Simulation summary

| compound | case | theory | remark | result |
|---|---|---|---|---|
| bare (111)-oriented aluminum surface | ordered monolayer of the sulfonic acid C18H38O3S (R-SO3H → RSO3* + ½ H2, R = octadecyl), coverage 4.15 molecules nm⁻², 2 per surface cell | rev-vdW-DF2 | not checked against measurements; a thicker slab binds a little more weakly | reaction energy per molecule relative to the uncoated surface and gas-phase molecules (negative = favorable) -3.54 eV; areal reaction energy ΔE/A (uncoated surface and gas as reference, ΔE < 0 favorable) -14.7 eV/nm² |
| clean Cu2O(111) surface | ordered monolayer of the carboxylic acid C8H8O2 (R-COOH → RCOO* + H*, R = benzyl, H* on a surface anion), coverage 3.23 molecules nm⁻², 1 per surface cell | rev-vdW-DF2 | not checked against measurements; a non-stoichiometric surface may be more stable; protons moved, so the layer isn't quite the equation's product; includes a rearrangement of the surface | reaction energy per molecule relative to the uncoated surface and gas-phase molecules (negative = favorable) -1.88 eV; areal reaction energy ΔE/A (uncoated surface and gas as reference, ΔE < 0 favorable) -6.1 eV/nm² |
| bare (110)-oriented copper surface | ordered monolayer of the carboxylic acid C5H10O2 (R-COOH → RCOO* + ½ H2, R = butyl), coverage 5.58 molecules nm⁻², 1 per surface cell | optB88-vdW on rev-vdW-DF2 geometries | not checked against measurements; a thicker slab binds a little more weakly | reaction energy per molecule relative to the uncoated surface and gas-phase molecules (negative = favorable) -1.61 eV |
| clean NiAl(110) surface | ordered monolayer of the phosphonic acid C18H39O3P (R-PO(OH)2 → RPO3* + H2, R = octadecyl), coverage 4.33 molecules nm⁻², 1 per surface cell | rev-vdW-DF2 | not checked against measurements | reaction energy per molecule relative to the uncoated surface and gas-phase molecules (negative = favorable) -3.62 eV; areal reaction energy ΔE/A (uncoated surface and gas as reference, ΔE < 0 favorable) -15.7 eV/nm²; substrate work function before coating 4.96 eV |
| clean RuAl(110) surface | ordered monolayer of the alkyne C14H26 (R-C≡CH → RCC* + ½ H2, R = dodecyl), coverage 3.19 molecules nm⁻², 2 per surface cell | optB88-vdW on rev-vdW-DF2 geometries | not checked against measurements; r2SCAN+rVV10's magnetism here may be an artefact | reaction energy per molecule relative to the uncoated surface and gas-phase molecules (negative = favorable) -3.30 eV |
| unmodified HfO2(001) in the monoclinic phase | ordered monolayer of the carboxylic acid C7H5F9O2 (R-COOH → RCOO* + H*, R = 1H,1H,2H,2H-perfluorohexyl, H* on a surface anion), coverage 1.9 molecules nm⁻², 1 per surface cell | optB88-vdW on rev-vdW-DF2 geometries | not checked against measurements; the surface may rebuild to a lower form; includes a rearrangement of the surface | reaction energy per molecule relative to the uncoated surface and gas-phase molecules (negative = favorable) -3.64 eV |
| clean β-Ga2O3(010) | ordered monolayer of the alcohol C8H18O (R-OH → RO* + H*, R = octyl, H* on a surface anion), coverage 1.46 molecules nm⁻², 1 per surface cell | BEEF-vdW on rev-vdW-DF2 geometries | not checked against measurements; the uncoated surface has a lower, rebuilt form; includes a rearrangement of the surface | reaction energy per molecule relative to the uncoated surface and gas-phase molecules (negative = favorable) -2.86 eV |
| bare (110)-oriented tantalum surface | ordered monolayer of the carboxylic acid C3H6O2 (R-COOH → RCOO* + ½ H2, R = ethyl), coverage 4.35 molecules nm⁻², 1 per surface cell | r2SCAN+rVV10 on rev-vdW-DF2 geometries | not checked against measurements; a carboxylate has bent over, and binds through its carbon too | reaction energy per molecule relative to the uncoated surface and gas-phase molecules (negative = favorable) -3.82 eV |